Compound, Symmetry, Case, observed, Functional, Remark, Result
Cd3ZnTeSe3, "R3m, No. 160", -, -, PET-OMAD-S (machine-learned potential), -, "Voigt–Reuss–Hill shear modulus 17.14 GPa; Hill-averaged Young's modulus 46.19 GPa; Γ-point frequency of the computational cell's topmost phonon branch 189.4 1/cm; E_mix (ref. Cd3ZnTe4 and Cd3ZnSe4, both P-43m) 12.11 meV atom⁻¹; VRH Poisson's ratio 0.347; longitudinal wave velocity of the polycrystalline aggregate 3.592 km/s"
(101)-oriented indium surface, "I4/mmm, No. 139", d_slab = 12.9 Å, "In (tetragonal, In type, I4/mmm): work function = 4.08 eV", MS2, -, E_vac − EF 3.84 eV
GaAlNP, "R3m, No. 160", -, -, DFT (PBE), -, incompressibility 101 GPa
MgCd4HgS6, "Cm, No. 8", -, -, DFT (PBEsol), -, average electron effective mass 0.12 m₀
(010)-oriented InAl2GaAs3Sb surface, "Cm, No. 8", d_slab = 6.2 Å, -, r2SCAN meta-GGA, -, ionisation energy 5.30 eV
Y2Bi2Se3Te3, "Cm, No. 8", -, -, PBE+D3(BJ), -, atomic volume 30.4 Å³ per atom
(100)-oriented Na3HF2 surface, "C2/m, No. 12", d_slab = 10.0 Å, -, DFT (PBE), -, E_vac − E_CBM 0.96 eV
(010)-oriented TiTa surface, "Cmmm, No. 65", d_slab = 13.9 Å, -, DFT (PBE), -, E_vac − EF 4.52 eV
CsCl-type CsH, Pm-3m, "neutral Cs interstitial, 32-atom cell, Cs-rich", -, PBE+D3(BJ), doubtful: it includes the strain energy of another functional's geometry, defect formation energy 3.27 eV
(100)-oriented AlCu surface, "C2/m, No. 12", d_slab = 17.3 Å, -, DFT (PBE), -, average nearest-neighbor distance 2.582 Å; geometric slab thickness excluding atomic radii 15.15 Å; minimum interatomic distance 2.569 Å
InGa3As4, Cm, "(010) surface, 10.4 Å film", -, revTPSS, -, E_vac − E_CBM 4.00 eV
PtHg2GaPb2, R-3m, "Ge substituting for Ga, 1 in 4", -, DFT (PBE), doubtful, energy of substitution 0.47 eV